Calculated properties

Crystal, Symmetry, Method, Result, experiment
CdZnSi2P4, "I-4, no. 82", PBEsol, directionally averaged long-wavelength refractive index 3.328, -
K2BeO2, I4/mmm, PBEsol, directionally averaged long-wavelength refractive index 1.618; refractive index difference ne − no 0.027, -
Ba2SSe, "P4/mmm, no. 123", PBEsol, directionally averaged long-wavelength refractive index 2.290; refractive index difference ne − no -0.003, -
potassium aluminum selenide KAlSe2, "I4/mcm, no. 140", PBEsol, directionally averaged long-wavelength refractive index 2.260; refractive index difference ne − no 0.215, -
CaZrTeO6, P312, PBEsol, directionally averaged long-wavelength refractive index 1.972; refractive index difference ne − no -0.287, -
GeSi9, "I-4, no. 82", PBEsol, directionally averaged long-wavelength refractive index 3.696, -
Al5P2As3, "I-4m2, no. 119", PBEsol, directionally averaged long-wavelength refractive index 3.012, -
InPO4, I41/amd, PBEsol, directionally averaged long-wavelength refractive index 1.879; refractive index difference ne − no 0.077, "InPO4 (orthorhombic, Cmcm): refractive index 1.608 (least principal value)"